Simulation summary

crystal, symmetry, case, functional, remark, E_form [eV]
La2NiCdSb4, P-4m2, "neutral Ni-on-Cd antisite defect (Ni(Cd)), 32-atom supercell, referenced to the pure elements", r²SCAN, -, 0.03
FeZnSnO4, Imma, "neutral Fe-on-Sn antisite defect (Fe(Sn)), 28-atom supercell, referenced to the pure elements", r²SCAN, -, -0.62
Ti2VRuO6, R3, "neutral Ti vacancy (site 2 of 2), 40-atom cell, from the pure elements", r2SCAN+rVV10, doubtful: it includes the strain energy of another functional's geometry, 3.61
Sc3Pd2Ge4, C2/m, "neutral H in an interstitial position (H(i)), 27-atom supercell, referenced to the pure elements", optPBE-vdW, doubtful: it includes the strain energy of another functional's geometry, 0.42
Sc6Sb2P, P-62m, "neutral vacancy on the Sb sublattice (V(Sb)), 27-atom supercell, referenced to the pure elements", PBEsol, -, 3.82
BaTiAs2O8, P-3, "neutral Ti interstitial (Ti(i)), 36-atom supercell, referenced to the pure elements", PBEsol, -, -3.10
Ti5Ge3N, P63/mcm, "neutral N-on-Ge antisite, 36-atom cell, from the pure elements", PBEsol, -, 1.22
KBiSSe, R3m, "neutral vacancy on the S sublattice (V(S)), 28-atom supercell, referenced to the pure elements", HSE06, -, 2.33
CrRu5Si4, P4/mmm, "neutral vacancy on the Ru sublattice (V(Ru)) (site 3 of 3), 40-atom supercell, referenced to the pure elements", r2SCAN+rVV10, not the ground state; doubtful: it includes the strain energy of another functional's geometry, 2.64
Rh6SnSb, Fm-3m, "neutral vacancy on the Sn sublattice (V(Sn)), 32-atom supercell, referenced to the pure elements", LAK, doubtful: it includes the strain energy of another functional's geometry, 2.40
TaWMo2, Imm2, "neutral W-on-Mo antisite defect (W(Mo)) (next to 2 Mo, 4 Ta and 2 W), 36-atom supercell, referenced to the pure elements", PET-OMat-S (machine-learned potential), -, 0.10
W3VS4Se4, P3m1, "neutral vacancy on the S sublattice (v(S)) (site 1 of 4), 36-atom supercell, referenced to the pure elements", PET-OMat-S (machine-learned potential), doubtful: it includes the strain energy of another functional's geometry, 3.25